Simulation summary

Formula & System & Theory & Remark & Result \\
\hline
bare (111) face of copper & reaction Ru(tmm)(CO)3 → Ru(tmm)(CO)2* + CO* (Ru(tmm)(CO)3 = tricarbonyl(trimethylenemethane)ruthenium) at a full inhibitor layer of (dimethylamino)dimethyl(octyl)silane (bound by SiMe2(nOct)(NMe2) → SiC12H28N* + ½ H2; 1.3 per nm²), less one molecule per cell,, 1.48 nm² supercell & optB88-vdW//r2SCAN+rVV10 & not checked against measurements & transition-state energy relative to the separated reactants -0.22 eV; barrier height measured from the adsorbed state 0.49 eV; ΔE$_{TS}$, inhibited minus uninhibited surface, each at its best site -0.18 eV; adsorbed-product state energy with respect to the isolated reactants -1.24 eV \\
amorphous HfO2 with 6.7 OH per nm² & reaction O-H* + HfCp(OMe)3 → O-Hf(C5H5)(OMe)2* + MeOH (HfCp(OMe)3 = (cyclopentadienyl)trimethoxohafnium) at a full inhibitor layer of (dimethylamino)trimethylsilane (bound by SiMe3(NMe2) + H* → SiC3H9* + C2H7N; 2.5 per nm²), 1.19 nm² cell & optB88-vdW//r2SCAN+rVV10 & not checked against measurements; one patch of a glass that a learned potential made & transition-state energy relative to the separated reactants 0.01 eV; barrier height measured from the adsorbed state 1.16 eV; ΔE$_{TS}$, inhibited minus uninhibited surface, each at its best site 1.87 eV; adsorbed-product state energy with respect to the isolated reactants -0.15 eV; reaction energy to the fully separated products, referenced to the separated reactants -0.06 eV \\
bare (0001) face of ruthenium & reaction Ru(acac)3 → C15H20O6Ru* + H* (by C-H scission; Ru(acac)3 = tris(acetylacetonato)ruthenium) at a full inhibitor layer of butanethiol (bound by BuSH → C4H9S* + ½ H2; 5.7 per nm²), 1.57 nm² supercell, gas pressure 10 Pa & transition-state theory on rev-vdW-DF2//r2SCAN+rVV10 & not checked against measurements; a surface atom is drawn up, over an unknown barrier; from a constrained structure, not a true saddle; with estimated vibrations & k$_{B}$ T² d ln k/dT for the reaction from the adsorbed state at 250 °C 4.10 eV; common logarithm of the forward reaction rate coefficient (per second, from the adsorbed state) at 250 °C -30.5; log10 of the reactive sticking probability at 250 °C -44.4 \\
bare W(110) & WF6 adsorbed on a full inhibitor layer of butanethiol (bound by BuSH → C4H9S* + ½ H2; 6.1 per nm²), 1.48 nm² cell & r2SCAN+rVV10 & not checked against measurements; the adsorbed precursor is ionized, so this holds only at about one per cell & E$_{ads}$ of the molecule (negative = bound) -0.91 eV \\
SiO$_{2}$(101) (α-cristobalite, NH$_{2}$ coverage 4.9 nm⁻²) & Mo(CO)6 adsorbed, 1.63 nm² supercell & r2SCAN+rVV10 & the slab has a lower form; the surface is metastable, as it has a lower form & Δμ$_{z}$ of the cell on adsorption, with z along the outward normal and positive meaning positive end outward -0.38 e Å; ZPVE contribution to the adsorption energy 0.01 eV; harmonic adsorption entropy at 250 °C and 1 bar -167 J/(mol K) \\
Mo(110) with a (2×1) overlayer of 0.5 ML O in threefold hollow sites & HfCl4 adsorbed on a full inhibitor layer of (dimethylamino)trimethylsilane (bound by SiMe3(NMe2) → SiC3H9* + C2H6N*; 1.1 per nm²), 1.82 nm² supercell & transition-state theory on optB88-vdW//r2SCAN+rVV10 & not checked against measurements; with estimated vibrations & molecular desorption activation energy from the local Arrhenius slope at 250 °C 1.17 eV; base-10 logarithm of the rate constant for desorption of the intact molecule in s⁻¹ at 150 °C 3.4; base-10 logarithm of the rate constant for desorption of the intact molecule in s⁻¹ at 250 °C 6.1; base-10 logarithm of the rate constant for desorption of the intact molecule in s⁻¹ at 350 °C 7.9 \\
Si(110), with one H on each top Si atom & bis(cyclopentadienyl)ruthenium adsorbed, 1.25 nm² cell & optB88-vdW//r2SCAN+rVV10 & not checked against measurements & E$_{ads}$ of the molecule (negative = bound) -0.55 eV \\
amorphous Si3N4 with 4.3 NH2 and 4.3 NH per nm² & reaction [C8H17O3P]H* + Ru(EtCp)2 → [C8H17O3P]Ru(EtCp)* + EtCpH (Ru(EtCp)2 = bis(ethylcyclopentadienyl)ruthenium) at a full inhibitor layer of octylphosphonic acid (bound by OctPO3H2 + NH2* → PC8H18O3* + NH3; 4.3 per nm²), 1.16 nm² cell & ωB97M-V//r2SCAN+rVV10 & not checked against measurements; from a constrained structure, not a true saddle; its edge-sharing tetrahedra may be unusually reactive; one patch of a glass that a learned potential made; the slab has a lower form & transition-state energy relative to the separated reactants 6.95 eV; barrier height measured from the adsorbed state 7.68 eV \\
bare TiN(100) & inhibitor layer of 1,3-diisopropylimidazol-2-ylidene (bound by IiPr → C9H15N2* + ½ H2), 1.78 nm² cell, 0.6 molecules per nm² & r2SCAN+rVV10 & its electronic state is in doubt & surface work function 2.49 eV \\
(2×1)-reconstructed Si$_{0.5}$Ge$_{0.5}$(100) with each dimer atom capped by one Cl & Si3H8 adsorbed, 1.22 nm² supercell & rev-vdW-DF2//r2SCAN+rVV10 & not checked against measurements; one random arrangement of the alloy & E$_{ads}$ of the molecule (negative = bound) -0.32 eV \\
bare Co(0001) & reaction Ru(chd)(CO)3 → C9H7O3Ru* + H* (by C-H scission; Ru(chd)(CO)3 = tricarbonyl(1,3-cyclohexadiene)ruthenium), 0.84 nm² cell & RPBE//r2SCAN+rVV10 & not checked against measurements & adsorbed-product state energy with respect to the isolated reactants 0.45 eV \\
bare NiSi(010) surface, indexed in Pnma with b as the shortest axis & tetrakis(dimethylamido)hafnium adsorbed on a full inhibitor layer of aniline (bound by aniline → C6H6N* + H*; 2.7 per nm²), 1.13 nm² supercell & transition-state theory on r2SCAN+rVV10 & not checked against measurements; the slab has a lower form; with estimated vibrations & molecular desorption activation energy from the local Arrhenius slope at 250 °C 0.95 eV; log10 of the prefactor of molecular desorption in s⁻¹ at 250 °C 19.1; base-10 logarithm of the rate constant for desorption of the intact molecule in s⁻¹ at 150 °C 7.8; base-10 logarithm of the rate constant for desorption of the intact molecule in s⁻¹ at 250 °C 10.0; base-10 logarithm of the rate constant for desorption of the intact molecule in s⁻¹ at 350 °C 11.4 \\
bare TaN(100), cubic phase, distorted & tetrakis(dimethylamido)hafnium adsorbed on a full inhibitor layer of bis(dimethylamino)dimethylsilane (bound by SiMe2(NMe2)2 → SiC4H12N* + C2H6N*; 1.3 per nm²), less one molecule per cell,, 1.54 nm² supercell, gas pressure 10 Pa & transition-state theory on r2SCAN+rVV10 & not checked against measurements; its electronic state is in doubt; the ideal slab's distortion is peculiar to this cell; with estimated vibrations & log10 of the equilibrium site occupancy (fraction of sites) by the intact molecule at 250 °C, neglecting reactions 0.0 \\
Mo native oxide, modeled as a-MoO$_{3}$ with 4.1 OH/nm² & reaction O-[C4H12NSi]* + MoCl5 → O-MoCl4* + [C4H12NSi]Cl at a full inhibitor layer of bis(dimethylamino)dimethylsilane (bound by SiMe2(NMe2)2 + H* → SiC4H12N* + C2H7N; 2.0 per nm²), less one molecule per cell,, 1.46 nm² supercell, gas pressure 10 Pa & transition-state theory on rev-vdW-DF2//r2SCAN+rVV10 & not checked against measurements; an unconfirmed saddle; one patch of a glass that a learned potential made; with estimated vibrations & log10(r$_{net}$ / s⁻¹) per site at 250 °C, competing reactions neglected -4.6; log10(r$_{net}$ / s⁻¹) per site at 400 °C, competing reactions neglected -3.7; log10(r$_{net}$ / s⁻¹) per site at 550 °C, competing reactions neglected -3.0 \\
amorphous Al$_{2}$O$_{3}$ slab terminated by 7.2 F per nm² & MoCl5 adsorbed on a full inhibitor layer of aniline (bound by aniline → aniline*; 0.9 per nm²), 1.11 nm² supercell, gas pressure 10 Pa & transition-state theory on r2SCAN+rVV10 & not checked against measurements; one patch of a glass that a learned potential made; the slab has a lower form; with estimated vibrations & log10 of the equilibrium site occupancy (fraction of sites) by the intact molecule at 400 °C, neglecting reactions -7.2 \\